Crystal	Symmetry	Case	Theory	Result
ordered Ge₆.₅Si₀.₅C	P1	Sb(Ge) center (site 2 of 13), substitution level 1/26	DFT (r2SCAN)	lattice constant a 3.866 Å; lattice constant b 6.621 Å; lattice constant c 13.01 Å; mean distance from the doped site to its 2 nearest neighbours 2.402 Å; change in volume per atom 1.927 %
silver palladium tin fluoride Ag₂PdSnF₈	P1̄	-	DFT (r2SCAN)	lattice constant a 4.819 Å; lattice constant b 5.245 Å; lattice constant c 7.209 Å; density 5.443 g/cm³; mean distance to the nearest neighbour 2.039 Å; shortest distance between two atoms 1.956 Å
Bi2Se3O10	C2/c	Co substituting for Bi, 1 in 4	hybrid DFT (HSE06)	lattice constant a 15.95 Å; lattice constant b 7.921 Å; lattice constant c 8.076 Å; mean distance from the doped site to its 7 nearest neighbours 2.302 Å; change in volume per atom -0.557 %
N1 O1 Zr3	R3̄	-	DFT (r2SCAN)	lattice constant a 5.641 Å; lattice constant c 15.70 Å; density 6.993 g/cm³; mean distance to the nearest neighbour 2.251 Å; shortest distance between two atoms 2.243 Å
Pd2AuCu9	P4/mmm	Cd substituting for Cu (site 2 of 4), 1 in 36	DFT (r2SCAN)	lattice constant a 3.717 Å; lattice constant c 11.07 Å; mean distance from the doped site to its 12 nearest neighbours 2.685 Å; change in volume per atom 1.288 %
titanium selenide Ti₂Se	C2/m	-	DFT (r2SCAN)	lattice constant a 13.86 Å; lattice constant b 3.449 Å; lattice constant c 9.117 Å; density 5.326 g/cm³; mean distance to the nearest neighbour 2.609 Å; β of the conventional cell 90.97 °
Mg2Cd2STe3	Pm	As substituting for S, 1 in 4	DFT (PBEsol)	lattice constant a 7.713 Å; lattice constant b 4.443 Å; lattice constant c 7.736 Å; mean distance from the doped site to its 4 nearest neighbours 2.596 Å; change in volume per atom 0.484 %
intermetallic ZnSn₂	Fm3̄m	-	DFT (r2SCAN)	lattice constant a 6.685 Å
GaAl2As3	Cm	-	DFT (r2SCAN)	lattice constant a 6.944 Å; lattice constant b 12.05 Å; lattice constant c 4.013 Å; density 4.224 g/cm³; mean distance to the nearest neighbour 2.455 Å; mean distance from Ga to its 4 nearest neighbours 2.459 Å
Fr1 Na2 S4 Sb1	I4̄2m	-	hybrid DFT (HSE06)	lattice constant a 7.369 Å; lattice constant c 9.184 Å; density 3.456 g/cm³; mean distance to the nearest neighbour 2.621 Å; shortest distance between two atoms 2.337 Å
palladium indium bismuth telluride Pd₇InBi₂Te₂	I4/mmm	-	DFT (r2SCAN)	lattice constant a 3.984 Å; lattice constant c 32.06 Å
C54 titanium disilicide	Fddd	Sb(Ti) center, substitution level 1/12	DFT (r2SCAN)	lattice constant a 4.782 Å; lattice constant b 8.318 Å; lattice constant c 8.661 Å; mean distance from the doped site to its 10 nearest neighbours 2.880 Å; change in volume per atom 2.873 %
zirconium nickel silicide ZrNi₂Si₂	I4/mmm	Zn(Si) center, substitution level 1/10	DFT (r2SCAN)	lattice constant a 3.758 Å; lattice constant c 9.668 Å; mean distance from the doped site to its 5 nearest neighbours 2.341 Å; change in volume per atom 0.684 %
Sc3AlO6	C2/m	Y substituting for Sc (5-fold site), 1 in 12	hybrid DFT (HSE06)	lattice constant a 9.177 Å; lattice constant b 5.345 Å; lattice constant c 5.125 Å; mean distance from the doped site to its 5 nearest neighbours 2.277 Å; change in volume per atom 0.901 %
palladium sulfide Pd₃S₂	R32	-	DFT (r2SCAN)	lattice constant a 6.173 Å; lattice constant c 7.809 Å; density 7.412 g/cm³; mean distance to the nearest neighbour 2.435 Å; shortest distance between two atoms 2.435 Å
intermetallic ScZrAl	I4mm	-	DFT (r2SCAN)	lattice constant a 3.185 Å; lattice constant c 12.40 Å; density 4.308 g/cm³; mean distance to the nearest neighbour 2.985 Å; shortest distance between two atoms 2.975 Å